Simulation summary

the intermediate in the aqueous cleavage of the Si-O bond of Si(CH2SiH3)(OH)2-OSiH3 (a cluster model of a low-k film or a silane's monolayer) by water (3 further explicit waters, in pure water, associative path; at this point: adduct) was studied in ωB97M-V/SMD//B3LYP-D4, where its Wiberg bond order (WBO) of the silicon–oxygen bond to the leaving group equals 0.54, its IAO-derived charge of the silicon center equals 1.76 e and its IAO partial charge of the leaving oxygen atom equals -1.04 e.

Within PBEsol ΔSCF on r²SCAN+rVV10 geometries, an In atom (bonded to 3 C, and to O of the surface) of intact adsorbed InMe3 on SiO₂(101) (α-cristobalite, single SiOH: 4.9 nm⁻²) (coverage 0.61 × 10¹⁴ cm⁻²) (remark: its lab check passed, but had no case like this; its calibration, in a metal, may not carry over) is found to have an In 3d5/2 core ionization energy (relative to the vacuum level of the surface with no adsorbate, calibrated using one experimental peak) of 449.46 eV.

Within RPBE//r²SCAN+rVV10, the reaction Zr(CH3)2* + F* + CH4(g) → Zr(CH3)3* + HF(g) at a top Zr atom (originally bonded to 6 F) on (100) surface of β-ZrF₄ (1.54 nm² surface cell) (remark: not checked against measurements) is found to have a reaction energy of the ligand's uptake of 3.21 eV.

The reaction N-H* + SiH3(NSi2H6) → N-SiH2(NSi2H6)* + H2 (first ligand exchange) on β-Si₃N₄(0001) surface with 6.0 NH₂/nm² and 6.0 NH/nm² (1.50 nm² surface cell) was studied in transition-state theory on RPBE//r²SCAN+rVV10 (remark: r2SCAN+rVV10 missed its lab check on barriers), where its log10 of the rate in s⁻¹ per unoccupied site for gas-phase reactant at 1 Torr crossing the barrier at 100 °C equals -24.5, its log10 of the rate in s⁻¹ per unoccupied site for gas-phase reactant at 1 Torr crossing the barrier at 200 °C equals -19.6, its log10 of the rate in s⁻¹ per unoccupied site for gas-phase reactant at 1 Torr crossing the barrier at 300 °C equals -16.4 and its log10 of the rate in s⁻¹ per unoccupied site for gas-phase reactant at 1 Torr crossing the barrier at 400 °C equals -14.1.

Within r²SCAN on r²SCAN+rVV10 geometries, the reaction Si-C + H2S → Si-SH + H-C of one molecule with one Si-C bond in Si₃₆N₂₂C₂₈H₅₄ model of a-SiCN:H at 39 at% H (one typical site, d(Si–C) = 1.85 Å, ∠Si–C–X = 106°, 110° and 116° to this bond, attacked Si coordination 1 H + 1 N + 2 C, leaving C coordination 1 H + 3 Si) (remark: not checked against measurements; the glass is a bond-switching model) is found to have an energy of the pre-reaction complex relative to the gas-phase molecule and the bare glass of 0.11 eV.

Within DFT-r2SCAN, a vacancy of O next to interstitial H in HfZrO4 (space group Pc) (polar orthorhombic phase, Hf and Zr in alternate (001) planes, charge -1, on the O site with 2 Hf at 2.13 to 2.25 Å and 2 Zr at 2.13 to 2.26 Å, atom: Zr with 1 H at 2.08 Å and 6 O at 2.13 to 2.26 Å, 2.0 Å from the defect) is found to have a Zr Bader charge q (ground state) of 2.31 e and a defect-induced change in the Bader charge on zirconium of -0.36 e.

Within B3LYP-D4/C-PCM with no outer waters, aqueous [Pd(OH)3(H2O)]⁻ (square planar, singlet) is found to have a r(O–H) for the most positive H of 0.972 Å, a vibrational ZPE of 164.1 kJ/mol and a Pd coordination number of 4.

Within ωB97M-V/C-PCM//B3LYP-D4 with no outer waters, the aqueous equilibrium [Co(H2O)6]³⁺ + C2H2N3⁻ ⇌ [Co(C2H3N3)(OH)(H2O)4]²⁺ + H2O (ligand, in any protonation state: 1,2,4-triazole) (remark: the same calculation in ωB97M-V/SMD missed its lab check) is found to have a decadic logarithm of the complexation constant at 25 °C of 38.8.

monoclinic P21/c HfO₂ co-doped with In (3.12%) and Ta (3.12%) on the cation sublattice (cell and ions relaxed to zero stress, single Hf₃₀InTaO₆₄ SQS cell) was studied in DFT (LDA) (remark: not checked against measurements), where its total energy difference with respect to the polar Pca2_1 polymorph equals -46.6 meV per formula unit.

Within DFT-HSE06, O_C in 4H-carborundum (4H, hexagonal C site, charge state +2) is found to have an O–Si distance to the 3 nearest Si neighbors of 1.99 Å, an O–Si bond-stretching force constant (3 nearest Si neighbours) of -2.1 eV/Å², an interatomic distance r(O–Si) to the 4th closest Si atom of 2.02 Å and an O–Si stretching force constant for the 4th nearest Si atom of -2.6 eV/Å².

Within DFT-r2SCAN, wurtzite AlN with 8.33% Li and 8.33% Ta on the cation sublattice (cell and ions relaxed to zero stress, single Al₄₀Li₄Ta₄N₄₈ SQS cell) is found to have a c-axis longitudinal speed of sound under open-circuit conditions of 8.39 km s⁻¹.

gaseous PhNMe2 (name: N,N-dimethylaniline) was studied in ωB97M-V//ωB97X-D3(BJ), where its IP_vert equals 7.31 eV and its adiabatic ionization potential equals 7.12 eV.

Within PW6B95-D3(BJ)//ωB97X-D3(BJ), the reactant complex of the gas-phase reaction Hf(CH3O)(MeCp)2(CH3) + C6H5OH → Hf(OC6H5)(MeCp)2(CH3) + CH3OH (singlet; second reactant: a molecular model of a phenolic hydroxyl; surface modeled: an oxidised carbon mask, or a resist) (remark: not checked against measurements) is found to have an enthalpy change from the free reactants at 298 K of -40.6 kJ/mol.

the (100) twin boundary of monoclinic ZrO₂ was studied in DFT-HSE06 (remark: not checked against measurements), where its excess energy of the grain boundary per unit area equals 0.067 J/m^2.

gaseous ZnClI was studied in PBE0-D3(BJ), where its r(Zn-Cl) between the central atom and the ligand equals 2.077 Å, its r(Zn-I) between the central atom and the ligand equals 2.384 Å, its q(Zn) of the central atom, IAO equals 1.25 e and its q_Bader(Zn), central atom equals 0.94 e.

Within r²SCAN ΔSCF on r²SCAN+rVV10 geometries, a C atom (bonded to 2 H, C and Ga; one of 3 alike) of intact adsorbed GaEt3 on uncovered (111) face of copper (coverage 1.14 × 10¹⁴ cm⁻²) (remark: not checked against measurements) is found to have a core-level C 1s binding-energy shift (relative to C bonded to 2 H, C and Ga in gaseous GaEt3, after adding the adsorbate-free surface's work function) of -1.65 eV, an initial-state part of the C 1s shift (relative to C bonded to 2 H, C and Ga in gaseous GaEt3, after adding the adsorbate-free surface's work function) of 0.68 eV and a final-state (screening) part of the C 1s shift (relative to C bonded to 2 H, C and Ga in gaseous GaEt3, after adding the adsorbate-free surface's work function) of -2.33 eV.